compound & space group & expt. & theory & formation energy [eV per atom] \\
\hline
tetragonal silver gallium telluride & P4̄m2 & AgGaTe2 (I-42d): formation enthalpy = -119.6 kJ/mol, or -0.3099 eV/atom (298 K, EMF) & hybrid DFT (HSE06) & -0.4 \\